Computed values

With GGA-PBE, we obtain for HfSi4C5 (I-4) a calculated energy band gap of 1.83 eV.
Calculations on the (110) surface of zinc-blende SiGe (11.8 Å film with H-terminated surfaces) with PBE0@PBE yield a calculated energy band gap of 2.21 eV. In the lab, Si0.5Ge0.5 (alloy, amorphous) shows an optical gap of 1.43 eV (film, hydrogenated a-Si,Ge:H, about 50 at.% Ge, magnetron sputtered, Tauc plot).